DFT results

Compound  Case  Method  Remark  Result
bare Ru(0001)  reaction HfCl4 → HfCl4* (between the inhibitors) at a full inhibitor layer of butanal (bound by butanal → C4H7O* + ½ H2; 3.8 per nm²), 1.57 nm² cell  rev-vdW-DF2//r2SCAN+rVV10  not checked against measurements; the inhibitors move aside, over an unknown barrier  E(adsorbed products) − E(separated reactants) -2.23 eV
the reaction CH3C(O)CC(CH3)O* → CH3C(O)CC(CH2)O* + H* on Mo(110)  -  optB88-vdW//rev-vdW-DF2  not checked against measurements  reaction energy relative to isolated adsorbed species, without coadsorbate interactions -0.15 eV
SiO$_{2}$(101) surface (α-cristobalite) bearing 4.9 OH/nm² as single silanols  reaction O-Hf(C5H5)(NMe2)2* + O → O-Hf(C5H5)(NMe2)(NMeCH2)* + OH (hydrogen abstraction by a radical; following O-H* + HfCp(NMe2)3 → O-Hf(C5H5)(NMe2)2* + HNMe2; the grafted Hf is bonded to one O of the surface), 1.63 nm² slab cell  HSE06-D3(BJ)//r2SCAN+rVV10  not checked against measurements  energy of reaction between isolated reactants and isolated products -0.51 eV; reaction energy at the most stable site found, from separated reactants to separated products -0.57 eV
surface reaction CH$_{3}$CH$_{2}$CH$_{3}$* → CH$_{3}$CH$_{2}$CH$_{2}$* + H* on the Si-terminated IrSi(011) surface (axes b < a < c)  -  rev-vdW-DF2  not checked against measurements  reaction energy relative to isolated adsorbed species, without coadsorbate interactions -0.43 eV
the reaction SiF(CH3)2* → Si(CH3)2* + F* on Ir(111)  -  r2SCAN+rVV10//rev-vdW-DF2  not checked against measurements  reaction energy relative to isolated adsorbed species, without coadsorbate interactions 0.98 eV
hfac loss from BOC(CF$_{3}$)(CHC(CF$_{3}$)(O))* to give B* and hfac* on Rh(211)  hfac: hexafluoroacetylacetonate  r2SCAN+rVV10//rev-vdW-DF2  not checked against measurements; the slab's lower magnetic state isn't used  reaction energy relative to isolated adsorbed species, without coadsorbate interactions 0.46 eV
W(110) with 3.5 Cl per nm² on its terrace  etch step *WO2 + *Cl → WO2Cl(g) (the W is an adatom, and takes Cl from the terrace), 1.13 nm² cell  r2SCAN+rVV10  not checked against measurements  reaction energy to the adsorbed products, before desorption 0.48 eV